Simulation summary

| compound | space group | theory | remark | bulk modulus [GPa] |
|---|---|---|---|---|
| FeCoNi2 intermetallic | Pmm2 | EAM (force field) | - | 159 |
| WNi3 intermetallic | Pmmn | GGA-PBEsol | - | 275 |
| LiZn2AlSe4 | I-4 | HSE06 hybrid DFT | - | 52 |
| yttrium carbide (Y2C) | R-3m | HSE06 hybrid DFT | - | 69 |
| Pt7Al intermetallic | Fm-3m | GGA-PBEsol | - | 270 |
| Y3Sb2Te | P-3m1 | GGA-PBEsol | - | 65 |
| Ta3Co7NiAl intermetallic | P3m1 | PET-OMat-S (machine-learned potential) | - | 209 |
| Ir4Mn intermetallic | R-3m | MACE-MPA-0 (machine-learned potential) | not the ground state | 303 |
| rhodium silicide (Rh7Si) | Fm-3m | N12 | - | 268 |
| strontium copper zinc germanide (SrCuZnGe2) | I-4m2 | PET-OMat-S (machine-learned potential) | - | 61 |
| Mg2NiGa3 | R-3m | GGA-PBEsol | - | 82 |
| TiNb3Co8 intermetallic | P3m1 | PET-OMat-S (machine-learned potential) | - | 193 |